Computed values

a neutral Al atom interacting with a neutral Ca atom in vacuum (lowest electronic state found, spin-unrestricted) was studied in scalar-relativistic r2SCAN, where its net number of unpaired spins at a separation of 0.45 Å equals 1, its net number of unpaired spins at a separation of 0.5 Å equals 1, its net number of unpaired spins at a separation of 0.6 Å equals 1, its net number of unpaired spins at a separation of 0.7 Å equals 1, its net number of unpaired spins at a separation of 0.8 Å equals 1 and its net number of unpaired spins at a separation of 0.9 Å equals 3.
a neutral Cr atom interacting with a neutral As atom in vacuum (lowest electronic state found, spin-unrestricted) was studied in scalar-relativistic LDA (remark: unlike r2SCAN's), where its net number of unpaired spins at a separation of 1.2 Å equals 3 and its net number of unpaired spins at a separation of 1.3 Å equals 3.
Within scalar-relativistic r2SCAN, an isolated neutral Te–Te atom pair (lowest electronic state found, spin-unrestricted) is found to have a net number of unpaired spins at a separation of 2.4 Å of 2.
Within scalar-relativistic r2SCAN, a neutral F atom interacting with a neutral Bi atom in vacuum (lowest electronic state found, spin-unrestricted) is found to have a net number of unpaired spins at a separation of 1.3 Å of 2, a net number of unpaired spins at a separation of 1.4 Å of 2, a net number of unpaired spins at a separation of 1.5 Å of 2, a net number of unpaired spins at a separation of 1.6 Å of 2 and a net number of unpaired spins at a separation of 1.8 Å of 2.
a neutral He atom interacting with a neutral Co atom in vacuum (lowest electronic state found, spin-unrestricted) was studied in scalar-relativistic r2SCAN (remark: spin-contaminated, so the true ground state's may differ), where its net number of unpaired spins at a separation of 1.1 Å equals 1, its net number of unpaired spins at a separation of 1.2 Å equals 1 and its net number of unpaired spins at a separation of 1.3 Å equals 1.
a free neutral Ba atom (lowest spin-unrestricted state found) was studied in scalar-relativistic r2SCAN, where its net number of unpaired spins equals 0.00 and its highest occupied orbital energy equals -3.21 eV.
a neutral Hg atom interacting with a neutral Bi atom in vacuum (lowest electronic state found, spin-unrestricted) was studied in scalar-relativistic r2SCAN, where its net number of unpaired spins at a separation of 0.45 Å equals 1, its net number of unpaired spins at a separation of 0.5 Å equals 1, its net number of unpaired spins at a separation of 0.6 Å equals 3, its net number of unpaired spins at a separation of 0.7 Å equals 1, its net number of unpaired spins at a separation of 0.8 Å equals 1 and its net number of unpaired spins at a separation of 0.9 Å equals 1.
an isolated pair of neutral K and Tc atoms (lowest electronic state found, spin-unrestricted) was studied in scalar-relativistic Hartree-Fock (remark: unlike r2SCAN's), where its net number of unpaired spins at a separation of 0.45 Å equals 2, its net number of unpaired spins at a separation of 1 Å equals 0.00, its net number of unpaired spins at a separation of 1.5 Å equals 2, its net number of unpaired spins at a separation of 1.6 Å equals 2 and its net number of unpaired spins at a separation of 1.8 Å equals 4.